MACE-MPA-0 (machine-learned potential) gives HfRh4Ag2Si in P4/mmm a min. optical phonon freq. at Γ (imag. as negative) of 82.76 cm⁻¹.
PET-OMat-S (machine-learned potential) predicts that Zr₄PdNi in No. 97 has a min. optical phonon freq. at Γ (imag. as negative) of 85.69 cm⁻¹.
DFT (PBEsol) gives MgPd5In2 in I4/mmm a min. optical phonon freq. at Γ (imag. as negative) of 46.62 cm⁻¹.
DFT (PBEsol) predicts that Mo₂WAl in No. 123 has a min. optical phonon freq. at Γ (imag. as negative) of 138.1 cm⁻¹.